Simulation summary

KLiTa₂O₆ in R3
functional: PBE
conduction-band effective mass: 0.64 mₑ